B2 AlRu (space group Pm-3m), element: Ru; PBEsol, harmonic; DFT-PBEsol per-axis ⟨u²⟩^(1/2) of Ru at T = 298 K 0.060 Å